Calculated properties

clean GaN(10-10) surface, reaction AsH3(g) → AsH2* + H* (dissociative adsorption; AsH2 goes to the Ga atom and H to the N atom) at two bonded surface atoms (bare Ga and bare N), 1.32 nm² cell
functional: r2SCAN+rVV10
Bader net atomic charge on the reacting Ga atom, transition state: 1.60 e
Bader net atomic charge on the reacting N atom, transition state: -1.58 e
Bader net atomic charge on the reacting As atom, transition state: 0.43 e
Bader net atomic charge on the reacting H atom, transition state: 0.10 e